Simulation summary

| Formula | System | Theory | Remark | Result |
|---|---|---|---|---|
| SiHI₃(a) → SiHI₂(a) + I(a) step on the C49-TiSi₂(021) slab terminated by Si (bulk cell with a < c < b) | - | rev-vdW-DF2 | this method missed its lab check; the saddle is mainly another motion than the bond's breaking | barrier height from the adsorbed reactant to the transition state 0.14 eV; E_a,app (from the gas-phase reactant) -0.51 eV |
| surface reaction Al(CH₃CH(CH₂)CH₃)Cl(ads) → AlCl(ads) + CH₃CH(CH₂)CH₃(ads) on aluminum-terminated Al₃Ti(110) | - | optB88-vdW//rev-vdW-DF2 | the same calculation in rev-vdW-DF2 missed its lab check; the top lies below the separated reactants or products | barrier height from the adsorbed reactant to the transition state 0.42 eV |
| Ir(CH₂CHCH₂)(CO)₂ dissociation into Ir(CO)₂ and CH₂CHCH₂ on the Si-terminated (011) surface of IrSi (lattice axes b < a < c) | - | r2SCAN+rVV10//rev-vdW-DF2 | the same calculation in rev-vdW-DF2 missed its lab check | barrier height from the adsorbed reactant to the transition state 0.13 eV |
| elementary step CH₃CH(CH₂)NCHCNC(CH₂)CH₂* → CH₃CH(CH₂)NCHCNCCH₂* + CH₂* on Ni-terminated δ-phase Ni₂Si(100) (b < a < c setting) | - | optB88-vdW//rev-vdW-DF2 | the same calculation in rev-vdW-DF2 missed its lab check | barrier height from the adsorbed reactant to the transition state 1.36 eV |
| WH₂* → WH* + H* on W(110) | - | r2SCAN+rVV10//rev-vdW-DF2 | the same calculation in rev-vdW-DF2 missed its lab check | barrier height from the adsorbed reactant to the transition state 0.55 eV |
| the reaction CH3CHNCH3* → CH3CNCH3* + H* on Ru/Si-terminated CsCl-type RuSi(110) | - | r2SCAN+rVV10//rev-vdW-DF2 | the same calculation in rev-vdW-DF2 missed its lab check | barrier height from the adsorbed reactant to the transition state 0.49 eV; E_a,app (from the gas-phase reactant) -0.73 eV |
| the reaction (CH3)2NNH2* → CH3N(CH3)NH* + H* on N-terminated ε-TaN(10-11) | - | r2SCAN+rVV10//rev-vdW-DF2 | the same calculation in rev-vdW-DF2 missed its lab check | barrier height from the adsorbed reactant to the transition state 0.43 eV; E_a,app (from the gas-phase reactant) -1.87 eV |
| the reaction Ir(cod)(Cp)* → Ir(cyclo[CCHCHCHCH])(cod)* + H* on Ir(111) | cod: 1,5-cyclooctadiene | r2SCAN+rVV10//rev-vdW-DF2 | the same calculation in rev-vdW-DF2 missed its lab check; the barrier may be too low, as DFT didn't follow the whole path | barrier height from the adsorbed reactant to the transition state 0.00 eV; E_a,app (from the gas-phase reactant) -1.56 eV |
| the reaction HCOOH* → COOH* + H* on Mo(110) precovered with 10.7 F per nm² | 1.12 nm² cell | r2SCAN+rVV10//rev-vdW-DF2 | the same calculation in rev-vdW-DF2 missed its lab check on clean surfaces' barriers; the layer rearranges into a higher form than its reference, and a lower one may exist; the layer has a lower arrangement that the search missed; the barrier may be too high, as the path starts above the reactants' lowest state | barrier height from the adsorbed reactant to the transition state 0.45 eV; transition-state energy relative to the separately adsorbed products 1.00 eV |
| loss of N(CH₃)₂ from surface-bound Al(CH₂CHCH₂)(N(CH₃)₂), giving Al(CH₂CHCH₂)* + N(CH₃)₂*, on Al/Rh-terminated RhAl(110) | - | RPBE//rev-vdW-DF2 | - | barrier height from the adsorbed reactant to the transition state 0.83 eV |
| the reaction SiFI2* → SiFI* + I* on Co/Si-terminated CoSi(100) | - | r2SCAN+rVV10//rev-vdW-DF2 | the same calculation in rev-vdW-DF2 missed its lab check; the slab's lower magnetic state isn't used | barrier height from the adsorbed reactant to the transition state 0.26 eV |
| reaction Al(dmap)Cl* → AlCl* + dmap* on Al/Ni-terminated NiAl(110) | dmap: 1-dimethylamino-2-propoxide | RPBE//rev-vdW-DF2 | DFT didn't follow the whole path | barrier height from the adsorbed reactant to the transition state 1.39 eV |
| SiH₃Br* → SiH₃* + Br* on the Si-terminated TaSi₂(101̄2) surface | - | r2SCAN+rVV10//rev-vdW-DF2 | the same calculation in rev-vdW-DF2 missed its lab check; it probably has a faster way to split | barrier height from the adsorbed reactant to the transition state 0.32 eV; E_a,app (from the gas-phase reactant) -0.03 eV |
| reaction AlH2(Cp)* → AlH(Cp)* + H* on Al/Co-terminated CoAl(110) | - | r2SCAN+rVV10//rev-vdW-DF2 | the same calculation in rev-vdW-DF2 missed its lab check; the slab's lower magnetic state isn't used | barrier height from the adsorbed reactant to the transition state 0.05 eV; E_a,app (from the gas-phase reactant) -4.49 eV |
| NHN* → N₂* + H* on Rh(111) | - | optB88-vdW//rev-vdW-DF2 | the same calculation in rev-vdW-DF2 missed its lab check; the saddle is mainly another motion than the bond's breaking | barrier height from the adsorbed reactant to the transition state 0.66 eV |
| the reaction NH* → H* + N* on Si-terminated hexagonal MoSi2(10-11) | - | r2SCAN+rVV10//rev-vdW-DF2 | the same calculation in rev-vdW-DF2 missed its lab check | barrier height from the adsorbed reactant to the transition state 1.52 eV |
| elementary step CH₃CC* → CH₂CC* + H* on the Si-terminated (011) surface of MnP-type RhSi (axes b < a < c) | - | rev-vdW-DF2 | this method missed its lab check | barrier height from the adsorbed reactant to the transition state 1.78 eV |
| scission of CH₂OH* into CHOH* and H* on γ-TiAl(110) terminated by Al | - | RPBE//rev-vdW-DF2 | - | barrier height from the adsorbed reactant to the transition state 1.17 eV |
| ligand loss from Al(N(CH₃)₂)2F* to give Al(N(CH₃)₂)F* and N(CH₃)₂* on aluminum/iridium-terminated IrAl(110) | - | optB88-vdW//rev-vdW-DF2 | the same calculation in rev-vdW-DF2 missed its lab check | barrier height from the adsorbed reactant to the transition state 0.90 eV; E_a,app (from the gas-phase reactant) -2.24 eV |
| splitting of adsorbed SiCl into chlorine and silicon adatoms on the NiSi(111) face with a mixed nickel and silicon termination | - | r2SCAN+rVV10//rev-vdW-DF2 | the same calculation in rev-vdW-DF2 missed its lab check | barrier height from the adsorbed reactant to the transition state 0.63 eV |
| formation of C2* and adsorbed atomic carbon from CCC* on silicon-terminated PtSi(011) in the b < a < c cell setting | - | RPBE//rev-vdW-DF2 | the surface itself rearranges; the barrier may be too low, as DFT didn't follow the whole path | barrier height from the adsorbed reactant to the transition state 2.62 eV |
| the reaction SiCl2* → SiCl* + Cl* on Si-terminated ZrSi2(021) (axes c < a < b) | - | RPBE//rev-vdW-DF2 | the saddle is mainly another motion than the bond's breaking | barrier height from the adsorbed reactant to the transition state 0.30 eV; E_a,app (from the gas-phase reactant) -1.38 eV |
| the reaction Ti(NH2)Br3* → Ti(NH2)Br2* + Br* on N/Ti-terminated TiN(100) | - | RPBE//rev-vdW-DF2 | - | barrier height from the adsorbed reactant to the transition state 0.82 eV |
| scission of chain-like *C6 into *CCCCC and *C on the (101̄5) facet of Ru | chain-C6: a chain of bare carbon atoms | rev-vdW-DF2 | this method missed its lab check | barrier height from the adsorbed reactant to the transition state 1.14 eV |
| reaction Cu(acac)2* → Cu(acac)* + acac* on Al-terminated θ-CuAl2(001) precovered with 5.5 CH3 per nm² | 1.83 nm² cell, acac: acetylacetonate | rev-vdW-DF2 | this method missed its lab check on clean surfaces' barriers; a bond is so stretched that an adsorbate may be little more than its pieces; the layer rearranges into a higher form than its reference, and a lower one may exist; the saddle has no imaginary mode on a rigid slab; the surface itself rearranges | barrier height from the adsorbed reactant to the transition state 0.52 eV |
| reaction EtCpH* → (EtCp)* + H* on Si-terminated CoSi2(111) | EtCpH: 1-ethylcyclopentadiene | RPBE//rev-vdW-DF2 | the reactant is unbound in this method, so this means little | barrier height from the adsorbed reactant to the transition state 0.49 eV |
| CHCHO* → C₂H₂* + O* on Co(0001) | - | RPBE//rev-vdW-DF2 | - | barrier height from the adsorbed reactant to the transition state 0.79 eV |
| the reaction SiBr2CH3* → SiBrCH3* + Br* on Si-terminated TiSi(210) (axes b < c < a) | - | r2SCAN+rVV10//rev-vdW-DF2 | the same calculation in rev-vdW-DF2 missed its lab check | barrier height from the adsorbed reactant to the transition state 0.11 eV |
| Ta(C₂H₄)Cl₄* → TaCl₄* + C₂H₄* on Al-terminated Al₃Ta(110) | - | RPBE//rev-vdW-DF2 | - | barrier height from the adsorbed reactant to the transition state 0.57 eV |
| CH₃N(CH₃)CH₂C(CH₃)(O)O* → CH₃N(CH₃)CHC(CH₃)(O)O* + H* on Cu(111) | - | optB88-vdW//rev-vdW-DF2 | the same calculation in rev-vdW-DF2 missed its lab check | barrier height from the adsorbed reactant to the transition state 1.01 eV |
| reaction Mo(NH3)(Cp)* → Mo(NH2)(Cp)* + H* on Mo/N-terminated β-Mo2N(001) | - | optB88-vdW//rev-vdW-DF2 | the same calculation in rev-vdW-DF2 missed its lab check | barrier height from the adsorbed reactant to the transition state 0.25 eV |
| the reaction SiBrI* → SiBr* + I* on Si-terminated tetragonal WSi2(112) | - | optB88-vdW//rev-vdW-DF2 | the same calculation in rev-vdW-DF2 missed its lab check; the saddle is mainly another motion than the bond's breaking | barrier height from the adsorbed reactant to the transition state 0.08 eV |